- K₂Mg₂AsP (space group P4mm, tetragonal): HSE06 calculated band gap 2.17 eV
- CaSnSiO₅ (space group C2/c, monoclinic): HSE06 calculated band gap 5.41 eV
- intermetallic WRu (space group P3̄m1, trigonal): r²SCAN calculated band gap 0.00 eV [experiment: WRu (phase not stated): band gap 0 eV (a metal, no gap)]
- sodium vanadium chloride (Na₃VCl₆) (space group C2, monoclinic): HSE06 calculated band gap 3.03 eV
- Fr₃SbTe₃ (space group Pnma, orthorhombic): r2SCAN+D4 calculated band gap 1.47 eV
- K₂LiMgMnO₄ (space group Fddd, orthorhombic): r2SCAN+U calculated band gap 1.52 eV
- Al₂Te₂S (space group Cc, monoclinic): r2SCAN+rVV10 calculated band gap 2.78 eV
- Ag3In2(PO4)3 (space group Ia-3d): HSE06 calculated band gap 3.60 eV
- rutile GeO2 (space group P42/mnm): HSE06 calculated band gap 3.82 eV [experiment: band gap 4.6 eV (rutile)]
- hafnium zirconium germanide (HfZr₄Ge₃) (space group I4/mcm, tetragonal): GGA-PBEsol calculated band gap 0.00 eV
- Hf₃ZrSi₄O₁₆ (space group P4̄m2, tetragonal): r²SCAN calculated band gap 5.34 eV
- Cs2NiAs2 (space group Cmcm): r²SCAN calculated band gap 0.62 eV
- Mg₃₈TeSe₃₁S₆ (space group P6̄, hexagonal): HSE06 calculated band gap 3.34 eV
- beryllium scandium telluride (BeSc₂Te₄) (space group Pnma, orthorhombic): HSE06 calculated band gap 1.22 eV
- KBa₃(CN₂)(N₃)F₄ (space group Cmme, orthorhombic): r2SCAN+rVV10 calculated band gap 3.38 eV
- magnesium scandium aluminum oxide (Mg₂ScAlO₅) (space group Cmcm, orthorhombic): r²SCAN calculated band gap 4.42 eV